First-principles data

formula  theory  vertical position of Ge above the clean surface's outermost atoms [angstrom]  displacement Δr of Ge from its nominal lattice site [angstrom]  shortest Ge–Si distance [angstrom]  shortest Ge–Nb distance [angstrom]  AIM atomic charge q_Ge [e]  largest shift in a host atom's position [angstrom]
Ge-substituted NbSi₂(10-12) (Si-terminated, one Si → Ge, site depth 0.4 Å)  rev-vdW-DF2  -0.22  0.17  2.55  2.74  -0.35  0.02